First-principles data

crystal	symmetry	case	method	remark	work function [eV]
TaNbN2	P-6m2	(11-20) surface, 7.4 Å film	PBEsol	-	4.11
TaWMoS₆	Cm, No. 8	atomically thin sheet, 2-layer slab	LDA	-	6.11
FeRu₃	P6₃/mmc, No. 194	(0001) face, t_film = 6.2 Å	PBEsol	doubtful	5.14
Nb₃VN₄	P6̄m2, No. 187	(112̄0) face, t_film = 7.3 Å	r2SCAN	-	3.94
PtNiSi₂	Pmn2₁, No. 31	(100) face, t_film = 3.5 Å	PBEsol	doubtful	4.51
AgAl	R-3m	(10-11) surface, 5.1 Å film	r2SCAN	-	4.30
Sc3In2N5	C2/m	(100) surface, 4.6 Å film	LDA	-	5.33
Mn2Sb	P4/nmm	(100) surface, 9.7 Å film	LDA	not the ground state	4.25
NbSiAs	-	(100) surface slab, ca. 10 Å thick	r2SCAN	-	4.45
HfTiNbN₃	I4mm, No. 107	(110) face, t_film = 8.7 Å	PBEsol	-	2.75
HfVSe₄	P2₁/c, No. 14	(001) face, t_film = 8.9 Å	r2SCAN	-	5.40
Ta2W2Mo	Cm	(010) surface, 6.7 Å film	WC	-	4.84